amorphous SiO2 with 4.1 OH per nm², reaction [CH2O3S]H* + RuO4 → [CH2O3S]ORuO2(OH)* at a full inhibitor layer of methanesulfonic acid (bound by MeSO3H + OH* → CH3SO3* + H2O; 3.4 per nm²), less one molecule per cell,, 1.45 nm² cell; ωB97M-V//r²SCAN+rVV10 (remark: not checked against measurements; one patch of a glass that a learned potential made; the slab has a lower form); E(adsorbed products) − E(separated reactants) -2.04 eV
CH$_{2}$CC* + O* → CHCC* + OH* on Ru(10$\bar{1}$1); rev-vdW-DF2 (remark: not checked against measurements); reaction energy E$_{rxn}$, non-interacting separate adsorbates 0.36 eV
reaction Si(CH3)2(N(CH3)2)* → Si(CH3)(N(CH3)2)* + CH3* on Mo(110); r²SCAN+rVV10//rev-vdW-DF2 (remark: not checked against measurements); reaction energy E$_{rxn}$, non-interacting separate adsorbates -0.43 eV
Al(C2H5)2* + RuF5* -> Al(C2H5)2F* + RuF4* on Al-terminated RuAl (100); optB88-vdW//rev-vdW-DF2 (remark: this method puts whole depositions too far uphill); reaction energy E$_{rxn}$, non-interacting separate adsorbates -2.67 eV
reaction Cu(acac)* + O* → Cu(CH3C(O)CHC(CH2)O)* + OH* on Cu(111), acac: acetylacetonate; r²SCAN+rVV10//rev-vdW-DF2 (remark: this method puts whole depositions too far uphill); reaction energy E$_{rxn}$, non-interacting separate adsorbates -0.20 eV
TiH(NH)F(a) → Ti(NH)F(a) + H(a) on TiN(100)-N/Ti; RPBE//rev-vdW-DF2 (remark: this method puts whole depositions too far uphill); reaction energy E$_{rxn}$, non-interacting separate adsorbates 1.03 eV
N$_{2}$_ad → 2 N_ad on Rh(111) with a preadsorbed F layer of 11.9 atoms nm⁻², cell cross-section 1.01 nm^2; r²SCAN+rVV10//rev-vdW-DF2 (remark: not checked against measurements; the slab's lower magnetic state isn't used); reaction energy E$_{rxn}$, non-interacting separate adsorbates 1.43 eV
otherwise H-terminated Si(001)-(2×1) with nonrebonded SB steps, reaction SiH2Cl* + H* → SiH2* + HCl(g) (elimination from an adsorbed fragment; the group's Cl leaves with the other site's H) at two neighbouring atoms of a step's edge (Si-SiH2Cl and Si-H), periodic surface cell, 4.73 nm²; rev-vdW-DF2//r²SCAN+rVV10 (remark: not checked against measurements); energy change of reaction to the separated products at the most favorable site identified 1.88 eV
dissociation of adsorbed Ir(CH$_{2}$CHCH$_{2}$)$_{3}$ into adsorbed Ir(CH$_{2}$CHCH$_{2}$)$_{2}$(CH$_{2}$CCH$_{2}$) and H on Ir(211); r²SCAN+rVV10//rev-vdW-DF2 (remark: this method puts whole depositions too far uphill); reaction energy E$_{rxn}$, non-interacting separate adsorbates -0.85 eV
dissociation of adsorbed BHBr into adsorbed BBr and H on W(110); rev-vdW-DF2 (remark: not checked against measurements); reaction energy E$_{rxn}$, non-interacting separate adsorbates -0.15 eV
hydroxylated m-HfO$_{2}$(001) with 7.6 bridging OH groups per nm², reaction O-H* + O-Hf(C5H5)(NMe2)2* → (O)2Hf(C5H5)(NMe2)* + HNMe2 (later ligand exchange; following O-H* + HfCp(NMe2)3 → O-Hf(C5H5)(NMe2)2* + HNMe2; the grafted Hf is bonded to two O and one OH of the surface), periodic surface cell, 1.06 nm²; HSE06-D3(BJ)//r²SCAN+rVV10 (remark: not checked against measurements); energy of reaction to the separated products 0.10 eV; energy change of reaction to the separated products at the most favorable site identified -0.03 eV; energy of reaction to the adsorbed products (desorption not included) -1.22 eV; product desorption energy 1.32 eV
elementary step C$_{2}$H$_{2}$* → 2CH* on NiAl(110) (Al/Ni-terminated); r²SCAN+rVV10//rev-vdW-DF2 (remark: not checked against measurements); reaction energy E$_{rxn}$, non-interacting separate adsorbates 0.52 eV
dissociation of adsorbed Ti(CH$_{2}$)(CH$_{3}$) into adsorbed Ti(CH$_{3}$) and CH$_{2}$ on the Si-terminated C54 TiSi$_{2}$(111) surface; optB88-vdW//rev-vdW-DF2 (remark: this method puts whole depositions too far uphill); reaction energy E$_{rxn}$, non-interacting separate adsorbates -0.01 eV
reaction Al(CH3CH(CH2)CH3)2(N(CH3)2)* → Al(CH3CH(CH2)CH3)2* + N(CH3)2* on Al-terminated γ-TiAl(110); RPBE//rev-vdW-DF2 (remark: this method puts whole depositions too far uphill); reaction energy E$_{rxn}$, non-interacting separate adsorbates -0.02 eV
COH* dissociation into OH* and C* on the Si-terminated IrSi(011) surface (lattice parameters b < a < c); r²SCAN+rVV10//rev-vdW-DF2 (remark: not checked against measurements); reaction energy E$_{rxn}$, non-interacting separate adsorbates -0.56 eV
reaction Mo((CH3)3CNH)((CH3)3CN)(NH2)* + H* → Mo((CH3)3CN)(NH2)* + (CH3)3CNH2* on Mo/N-terminated β-Mo2N(001); rev-vdW-DF2 (remark: this method puts whole depositions too far uphill; the program warned about an electronic state); reaction energy E$_{rxn}$, non-interacting separate adsorbates 0.16 eV
HfNBr$_{2}$* → HfBr$_{2}$* + N* on the Hf/N-terminated HfN(100) surface; optB88-vdW//rev-vdW-DF2 (remark: this method puts whole depositions too far uphill; the program warned about an electronic state); reaction energy E$_{rxn}$, non-interacting separate adsorbates 2.36 eV
decomposition of chemisorbed or physisorbed AlCl3I to surface-bound AlCl3 and I on Al/Sc-terminated Al3Sc(111); r²SCAN+rVV10//rev-vdW-DF2 (remark: this method puts whole depositions too far uphill); reaction energy E$_{rxn}$, non-interacting separate adsorbates -0.70 eV
otherwise H-covered Si(001)-2×1, reaction I* + H* → HI(g) (recombinative desorption) at neighbouring atoms of two dimers in one row (Ge-I and Ge-H), 2.36 nm² cell; RPBE//r²SCAN+rVV10 (remark: not checked against measurements); energy of reaction to the separated products 2.14 eV
dissociation of SiHN(C(CH$_{3}$)(NCH$_{3}$))(CH$_{3}$)* into SiN(C(CH$_{3}$)(NCH$_{3}$))(CH$_{3}$)* and H* on Co/Si-terminated CoSi(100); optB88-vdW//rev-vdW-DF2 (remark: not checked against measurements); reaction energy E$_{rxn}$, non-interacting separate adsorbates 0.26 eV
reaction Ni(CH3CH(CH3)NCHCNCH(CH3)CH3)(iPr-dad)* → Ni(iPr-dad)* + CH3CH(CH3)NCHCNCH(CH3)CH3* on Si-terminated NiSi2(111), iPr-dad: 1,4-diisopropyl-1,4-diazabutadiene; rev-vdW-DF2 (remark: this method puts whole depositions too far uphill); reaction energy E$_{rxn}$, non-interacting separate adsorbates -0.61 eV
amorphous Ta2O5 with 4.7 OH per nm², reaction O-H* + HfCl4 → O-HfCl3* + HCl at a full inhibitor layer of butanethiol (bound by BuSH + OH* → C4H9S* + H2O; 3.1 per nm²), less one molecule per cell,, 1.27 nm² cell; ωB97M-V//r²SCAN+rVV10 (remark: not checked against measurements; one patch of a glass that a learned potential made; the slab has a lower form); E(adsorbed products) − E(separated reactants) -1.09 eV
formation of cyclo[CCCH$_{2}$CHCCCHCH]* and H* from cyclo[CCCH$_{2}$CHCHCCHCH]* on the IrAl(110) facet with Al/Ir termination; r²SCAN+rVV10//rev-vdW-DF2 (remark: not checked against measurements); reaction energy E$_{rxn}$, non-interacting separate adsorbates -0.42 eV
hydroxylated α-Al$_{2}$O$_{3}$(0001) surface (15.3 bridging OH nm⁻²), reaction O-H* + SiMe3(NMe2) → O-SiMe3* + HNMe2 (first ligand exchange), periodic surface cell, 1.37 nm²; rev-vdW-DF2//r²SCAN+rVV10 (remark: not checked against measurements; the by-product is still bonded); reaction energy to the adsorbed product state, referenced to the separated reactants, before desorption 1.28 eV
*SiH$_{2}$Cl$_{2}$ → *SiH$_{2}$Cl + *Cl on NbSi$_{2}$(10$\bar{1}$2) (Si-terminated); RPBE//rev-vdW-DF2 (remark: not checked against measurements); reaction energy E$_{rxn}$, non-interacting separate adsorbates -0.60 eV
*AlHI$_{2}$ → *AlI$_{2}$ + *H on Al$_{3}$Ta(110) (Al-terminated); r²SCAN+rVV10//rev-vdW-DF2 (remark: this method puts whole depositions too far uphill); reaction energy E$_{rxn}$, non-interacting separate adsorbates 0.75 eV
amorphous Si$_{3}$N$_{4}$ with 4.3 NH$_{2}$ and 4.3 NH per 100 Å² of surface, reaction N-H* + HfCp(OMe)3 → N-Hf(OMe)3* + CpH (HfCp(OMe)3 = (cyclopentadienyl)trimethoxohafnium), simulation cell cross-section 1.16 nm²; HSE06-D3(BJ)//r²SCAN+rVV10 (remark: not checked against measurements; its edge-sharing tetrahedra may be unusually reactive; one patch of a glass that a learned potential made; the slab has a lower form); E(adsorbed products) − E(separated reactants) -1.23 eV; net reaction energy with reactants and products at infinite separation -0.52 eV; by-product desorption energy 0.71 eV
a-Si$_{2}$N$_{2}$O (NH$_{2}$: 1.7 nm⁻², OH: 3.4 nm⁻², NH: 3.4 nm⁻²), reaction O-H* + SiH3Me → O-SiH2Me* + H2 (SiH3Me = methylsilane), simulation cell cross-section 1.18 nm²; rev-vdW-DF2//r²SCAN+rVV10 (remark: not checked against measurements; its edge-sharing tetrahedra may be unusually reactive; one patch of a glass that a learned potential made; the slab has a lower form); net reaction energy with reactants and products at infinite separation -1.08 eV
amorphous SiBCN (hydrogen content 8 at.%, cell composition Si$_{28}$B$_{24}$N$_{54}$C$_{8}$H$_{10}$), reaction Si-N + H2 → Si-H + H-N of one molecule with one Si-N bond, at one 1.9 Å bond picked for a low product, with the attacked Si bonded to 3 N and 1 C, and the leaving N to 1 B and 2 Si at angles of 103° and 154° to the bond; r²SCAN on r²SCAN+rVV10 geometries (remark: the same calculation in r2SCAN+rVV10 missed its lab check on reaction energies; the glass is a bond-switching model; other bonds change too; this glass's gap and easiest reactions may be those of defects); ΔE$_{rxn}$ (vs. free molecule + empty glass, negative = favourable) -1.70 eV
SiHN(CH$_{3}$)$_{2}$(a) → SiN(CH$_{3}$)$_{2}$(a) + H(a) on NiSi(111)-Ni/Si; r²SCAN+rVV10//rev-vdW-DF2 (remark: not checked against measurements); reaction energy E$_{rxn}$, non-interacting separate adsorbates -0.48 eV
reaction cyclo[CH(SiCl2)CHCHCHCH]* → (Cp)* + SiCl2* on Sc/Si-terminated ScSi(010) (axes c < a < b); optB88-vdW//rev-vdW-DF2 (remark: not checked against measurements; the program warned about an electronic state); reaction energy E$_{rxn}$, non-interacting separate adsorbates -1.21 eV